We ran PBE+D3(BJ) on a two-dimensional crystal of S1 Se2 Sn2 Te1 (P2/m) (1-layer) and found that its enthalpy of formation is -0.21 eV/atom.